Calculations on ZnLi₃ in Pm-3m, No. 221 with rMS-RPBEl yield an average volume per atom of 17.4 A^3/atom.